DFT results

r²SCAN+rVV10 predicts that the reaction In-O + H2 → In-H + H-O of one molecule with one In-O bond in a-InGaZnO4 (one 2.2 Å bond, chosen for its low-lying saddle point, between the attacked In (bonded to 5 O) and the leaving O (bonded to 2 Zn and 2 In, at 103°, 104° and 105° to the bond)) (remark: barely checked against measurements; a learned potential made the glass; other bonds change too; probably about 0.2 eV too low, to judge by coupled cluster on molecules; the search is unsure in glasses with a metal; reducing the cations instead may be far more favourable; includes a lasting rearrangement of the glass) has an ETS (vs. free gas + empty glass) of 0.97 eV. DFT (r2SCAN) predicts that an O atom (bonded to 1 In and 2 Ga; 2.62 Å from the defect) at an O vacancy holding one H (charge +1; as H on metal; the missing O was bonded to 3 In and 1 Ga; nearest metals In at 2.1 Å, In at 2.3 Å, In at 2.3 Å, Ga at 2.4 Å and Ga at 3.7 Å) in amorphous In-Ga-Zn oxide (In:Ga:Zn = 3:2:1) (remark: such values missed their lab check; a learned potential made the glass) has a C_Q (e²qQ/h) of ¹⁷O of 5.12 MHz and an asymmetry ηQ of the quadrupole coupling tensor of 0.75.